When LaLuNb2O8 (space group C2) is calculated with PBE, the average distance from the Lu site to its 8 nearest neighbors is 2.360 Å.